Calculated properties

compound; symmetry; functional; remark; calculated band gap [eV]
Ca8Fe3N8; C2/m, No. 12; DFT-HSE06; -; 0.00
HgSe2Zn; Pnma, No. 62; r2SCAN+rVV10; -; 0.69
C3Er2O9; I213, No. 199; DFT-HSE06; 4f levels left out; 7.84
MoO4Rb2; Pnma, No. 62; DFT-HSE06; -; 6.15
La3Se6Y; R-3, No. 148; r2SCAN+rVV10; -; 2.70
NaSmCoWO6; P21; DFT-HSE06; 4f levels left out; 3.57
AgHg2I; R3m, No. 160; r2SCAN+rVV10; -; 0.49
Ag2BiF8Pb; P-1, No. 2; DFT-HSE06; -; 0.00
IrNbSe4; Cm, No. 8; DFT-HSE06; -; 0.69
CeCl9Cu2K3; C2/m, No. 12; DFT-HSE06; -; 0.00
Se16Ti45; C2/m, No. 12; DFT-r2SCAN; -; 0.00
Dy2K3PmS6; C2/m, No. 12; r2SCAN+rVV10; 4f levels left out; 2.59